DFT results

tetragonal AlAuPd<sub>5</sub> (P4/mmm, no. 123) by r²SCAN -> enthalpy of formation -0.3 eV/atom